## HgBi<sub>2</sub>S<sub>4</sub> [C2/m, no. 12]
r²SCAN+D4 results
computed VBM–CBM gap: 1.36 eV

## Ni<sub>2</sub>K<sub>3</sub>SbO<sub>6</sub> [P6<sub>3</sub>22, no. 182]
r²SCAN+U results
computed VBM–CBM gap: 3.25 eV